Calculated properties

## LiAsP2S6 (R3)
DD-r2SCANH with spin-orbit coupling results
energy by which the lowest direct gap exceeds the band gap with the DD-r2SCANH functional: 0.46 eV

## trigonal PdO₂ (palladium dioxide) (P-3m1, no. 164)
DD-r2SCANH with spin-orbit coupling results
energy by which the lowest direct gap exceeds the band gap with the DD-r2SCANH functional: 0.49 eV

## monoclinic Cs₂RbGaOS₂ (P2₁/c, no. 14)
DD-r2SCANH with spin-orbit coupling results
energy by which the lowest direct gap exceeds the band gap with the DD-r2SCANH functional: 0.08 eV

## rutile hafnium dioxide
DD-r2SCANH with spin-orbit coupling results
energy by which the lowest direct gap exceeds the band gap with the DD-r2SCANH functional: 0.00 eV

## monoclinic Cs₄GaAlBi₄ (P2₁/m, no. 11)
DD-r2SCANH with spin-orbit coupling results
energy by which the lowest direct gap exceeds the band gap with the DD-r2SCANH functional: 0.12 eV

## tetragonal ZnBeSi₂N₄ (I-4, no. 82)
DD-r2SCANH with spin-orbit coupling results
energy by which the lowest direct gap exceeds the band gap with the DD-r2SCANH functional: 0.17 eV

## tetragonal Rb₂ZnSnSe₄ (I-42m, no. 121)
DD-r2SCANH with spin-orbit coupling results
energy by which the lowest direct gap exceeds the band gap with the DD-r2SCANH functional: 0.00 eV

## tetragonal CuAu₂TaTe₄ (P-42m, no. 111)
DD-r2SCANH with spin-orbit coupling results
energy by which the lowest direct gap exceeds the band gap with the DD-r2SCANH functional: 0.37 eV

## tetragonal InGeTaO₆ (P4₂nm, no. 102)
DD-r2SCANH with spin-orbit coupling results
energy by which the lowest direct gap exceeds the band gap with the DD-r2SCANH functional: 0.00 eV

## Cs5TlSc2(BO3)4 (P-3m1)
DD-r2SCANH with spin-orbit coupling results
energy by which the lowest direct gap exceeds the band gap with the DD-r2SCANH functional: 0.00 eV

## orthorhombic K₂TeS₂ (Cmc2₁, no. 36)
DD-r2SCANH with spin-orbit coupling results
energy by which the lowest direct gap exceeds the band gap with the DD-r2SCANH functional: 0.09 eV

## cubic As₄S₆ (diarsenic trisulfide) (Fd-3m, no. 227)
DD-r2SCANH with spin-orbit coupling results
energy by which the lowest direct gap exceeds the band gap with the DD-r2SCANH functional: 0.00 eV

## cubic perovskite BZO
DD-r2SCANH with spin-orbit coupling results
energy by which the lowest direct gap exceeds the band gap with the DD-r2SCANH functional: 0.22 eV

## ZrSn3O8 (P2/m)
DD-r2SCANH with spin-orbit coupling results
energy by which the lowest direct gap exceeds the band gap with the DD-r2SCANH functional: 0.00 eV

## orthorhombic K₂Mg₃Te₄ (C222, no. 21)
DD-r2SCANH with spin-orbit coupling results
energy by which the lowest direct gap exceeds the band gap with the DD-r2SCANH functional: 0.19 eV

## uzonite (tetraarsenic pentasulfide)
DD-r2SCANH with spin-orbit coupling results
energy by which the lowest direct gap exceeds the band gap with the DD-r2SCANH functional: 0.28 eV

## monoclinic CsSbS₂ (C2/c, no. 15)
DD-r2SCANH with spin-orbit coupling results
energy by which the lowest direct gap exceeds the band gap with the DD-r2SCANH functional: 0.00 eV

## orthorhombic Cs₂MgTe₂ (Cmc2₁, no. 36)
DD-r2SCANH with spin-orbit coupling results
energy by which the lowest direct gap exceeds the band gap with the DD-r2SCANH functional: 0.00 eV

## monoclinic CdIn₂GeN₄ (Pc, no. 7)
DD-r2SCANH with spin-orbit coupling results
energy by which the lowest direct gap exceeds the band gap with the DD-r2SCANH functional: 0.00 eV

## tetragonal TiSn₂O₆ (P4₂/mnm, no. 136)
DD-r2SCANH with spin-orbit coupling results
energy by which the lowest direct gap exceeds the band gap with the DD-r2SCANH functional: 0.00 eV

## PbSb2O6-type calcium metaantimonate
DD-r2SCANH with spin-orbit coupling results
energy by which the lowest direct gap exceeds the band gap with the DD-r2SCANH functional: 0.31 eV

## Li2MgTa2Nb2O8 (Pm)
DD-r2SCANH with spin-orbit coupling results
energy by which the lowest direct gap exceeds the band gap with the DD-r2SCANH functional: 0.00 eV

## In3GaSeS3 (Pm)
DD-r2SCANH with spin-orbit coupling results
energy by which the lowest direct gap exceeds the band gap with the DD-r2SCANH functional: 0.43 eV

## tetragonal ZnGa₂SnN₄ (I-4, no. 82)
DD-r2SCANH with spin-orbit coupling results
energy by which the lowest direct gap exceeds the band gap with the DD-r2SCANH functional: 0.00 eV

## Ga4SiO8 (C2/m)
DD-r2SCANH with spin-orbit coupling results
energy by which the lowest direct gap exceeds the band gap with the DD-r2SCANH functional: 0.02 eV

## triclinic SiAsS (P-1, no. 2)
DD-r2SCANH with spin-orbit coupling results
energy by which the lowest direct gap exceeds the band gap with the DD-r2SCANH functional: 0.59 eV

## orthorhombic Tl₃VO₄ (thallium(I) orthovanadate) (Imm2, no. 44)
DD-r2SCANH with spin-orbit coupling results
energy by which the lowest direct gap exceeds the band gap with the DD-r2SCANH functional: 0.25 eV

## orthorhombic SrSbSe₂F (Pca2₁, no. 29)
DD-r2SCANH with spin-orbit coupling results
energy by which the lowest direct gap exceeds the band gap with the DD-r2SCANH functional: 0.00 eV

## orthorhombic RbTaN₂ (Pna2₁, no. 33)
DD-r2SCANH with spin-orbit coupling results
energy by which the lowest direct gap exceeds the band gap with the DD-r2SCANH functional: 0.06 eV

## tetragonal Cu₂WS₄ (copper tungsten sulfide) (P-42c, no. 112)
DD-r2SCANH with spin-orbit coupling results
energy by which the lowest direct gap exceeds the band gap with the DD-r2SCANH functional: 0.23 eV

## calcite (calcium carbonate)
DD-r2SCANH results
energy by which the lowest direct gap exceeds the band gap with the DD-r2SCANH functional: 0.33 eV

## triclinic (C₂H₆)(CH₄)(HCl)₂(PBrF₂) (P1, no. 1)
DD-r2SCANH with spin-orbit coupling results
energy by which the lowest direct gap exceeds the band gap with the DD-r2SCANH functional: 0.03 eV